Computed values

At the r2SCAN level, K2PdS2 [Immm, orthorhombic] shows an electronic permittivity of 5.21. At the TASK level, AgGaSiSe4 [P1, triclinic] shows a calculated band gap of 2.86 eV. In the lab, AgGaSiSe4 (orthorhombic) shows a band gap of 2.42 eV (100 K).